| Compound | Symmetry | Case | Method | Result |
|---|---|---|---|---|
| ScPtBi | F-43m | - | r²SCAN | orbital-resolved DOS at EF for Sc 3d (eV⁻¹ per Sc atom) 0.017; orbital-resolved DOS at EF for Pt 5d (eV⁻¹ per Pt atom) 0.00; orbital-resolved DOS at EF for Bi 6s (eV⁻¹ per Bi atom) 0.00; orbital-resolved DOS at EF for Bi 6p (eV⁻¹ per Bi atom) 0.003 |
| alpha-ThSi2-type lanthanum digermanide | - | - | r²SCAN | formation energy per atom -0.7 eV/atom |
| Ba2AuP | Fm-3m, No. 225 | - | r2SCAN + spin-orbit coupling | valence-band spin splitting 0.00 meV; linear-in-k valence-band spin-splitting parameter 0.00 eV Å; conduction-band spin splitting 0.00 meV; CB spin-splitting coefficient α 0.00 eV Å |
| Na4NiSeO6 | C2, No. 5 | - | HSE | calculated direct gap Eg^dir 3.33 eV |
| Cs4AuICl2 | I4/mmm, No. 139 | - | r2SCAN+rVV10 | Bader volume averaged over Cs sites 40.9 Å³; Bader volume averaged over Au sites 50.0 Å³; Bader volume averaged over I sites 57.3 Å³; Bader volume averaged over Cl sites 43.7 Å³ |
| C18H24CuN12O10V2 | P-1 | - | HSE | largest absolute integrated magnetization in any Cu atomic sphere 0.74 μ_B |
| ZrMn4As2 | P42/mnm, No. 136 | - | r²SCAN | formation energy per atom -0.4 eV/atom |
| Hf6PdCu | I4/mmm, No. 139 | - | r²SCAN | interband ε2 at 3 eV 12; interband ε2 at 5 eV 9.1 |
| NiRh4Ir5 | P4/mmm | 193Ir Mössbauer spectrum | r²SCAN | ⟨δ⟩ relative to Ir metal 0.47 mm/s |
| Cu6TiGeSe8 | F-43m | - | r²SCAN | CIELAB lightness L* 65; CIELAB a* -6; CIELAB yellow-blue coordinate b* -6; C* 8 |
| C15H8O7S | P-1 | - | r2SCAN+rVV10 shifted to the HSE06 gap | n∞ 1.97; electronic contribution to the dielectric constant 3.88; real refractive index (589 nm) 2.29; long-wavelength Δn 0.636; birefringence (λ = 589 nm) 1.216; direct absorption onset at α = 1 μm⁻¹ 2.27 eV |
| C6H9ClN4O5 | P-1, No. 2 | - | r2SCAN+rVV10 | formation energy per atom -0.2 eV/atom |
| Cu(VO)2(PO4)2 | P21/c | - | r2SCAN+U | effective electron mass in the b direction 6.1 mₑ; me* at 15° from [101] 22 mₑ |
| calcium thiogallate (CaGa2S4) | P21/c, No. 14 | - | r²SCAN | 4s-projected electron count per Ga site in the occupied bands 0.9; occupied Ga 4s band center relative to the valence band maximum -7.39 eV; 4p-projected electron count per Ga site in the occupied bands 1.7; 3p-projected electron count per S site in the occupied bands 4.8; occupied S 3p band center relative to the valence band maximum -2.14 eV |
| ScPd9Sb2 | P4/mmm, No. 123 | - | r²SCAN | g(EF) 0.37 per eV per atom |
| Sc3ZrSn2 | Cmmm, No. 65 | - | r²SCAN | g(EF) 0.57 per eV per atom |